Calculated properties

Within DFT-r2SCAN, Li2MgZn (F-43m) is found to have an E_form of -0.12 eV/atom.

MgCd3S4 (Pmn21) was studied in DFT-r2SCAN, where its E_form equals -1.02 eV/atom.

Within r2SCAN+rVV10, Sc4TiN5 (I4/mmm) is found to have an E_form of -2.20 eV/atom.

Within DFT-r2SCAN, terbium metaborate (TbB3O6) (Pbcn) is found to have an E_form of -2.98 eV/atom.

Within DFT-r2SCAN, Ca16OsSi7O32 (Cm) is found to have an E_form of -3.16 eV/atom.

Within r2SCAN+rVV10, Sc2GeTe4 (R-3m) is found to have an E_form of -0.97 eV/atom.

Ba7In3O2 (I4/mmm) was studied in DFT-r2SCAN, where its E_form equals -1.20 eV/atom.

HfSi29N40 (Pm) was studied in DFT-r2SCAN, where its E_form equals -1.28 eV/atom.

Cd16OS16 (Cm) (no spin) was studied in DFT-r2SCAN, where its E_form equals -0.78 eV/atom.

K2AuSb (Cmcm) was studied in r2SCAN+rVV10, where its E_form equals -0.59 eV/atom.

MnGe7As8Te20 (P1) was studied in r2SCAN+rVV10, where its E_form equals -0.04 eV/atom.

Within DFT-r2SCAN, RbHf5Te8 (C2/m) is found to have an E_form of -0.97 eV/atom.

Ca8TaNb7O24(O2)4 (P1) was studied in DFT-r2SCAN, where its E_form equals -2.88 eV/atom.

CsTe4 (P21/c) was studied in r2SCAN+rVV10, where its E_form equals -0.48 eV/atom.

Nb36MnSi23 (Pmm2) was studied in DFT-r2SCAN, where its E_form equals -0.68 eV/atom.

Na3Zn2SbO6 (C2/m) was studied in DFT-r2SCAN, where its E_form equals -1.78 eV/atom.

Pb2WO5 (C2/m) was studied in DFT-HSE06, where its E_form equals -1.69 eV/atom.

Within r2SCAN+rVV10, Sr2ZnTeO6 (C2/m) is found to have an E_form of -2.31 eV/atom.

Within HSE06+D3, InSb3Se6 (P21/m) is found to have an E_form of -0.36 eV/atom.

Sc6SeS5 (C2/m) was studied in DFT-r2SCAN, where its E_form equals -2.06 eV/atom.

Within r2SCAN+rVV10, aluminum monoxycarbide (Al2CO) (P63mc) is found to have an E_form of -1.46 eV/atom.

HgPt2Se3 (P-3m1) was studied in r2SCAN+rVV10, where its E_form equals -0.42 eV/atom.

Within DFT-r2SCAN, Nd2Hg7 (P-3m1) is found to have an E_form of -0.39 eV/atom.

alpha-gallium phosphate (P3121) was studied in DFT-HSE06, where its E_form equals -2.25 eV/atom. In the lab, it shows a formation enthalpy of -1413 kJ/mol (trigonal).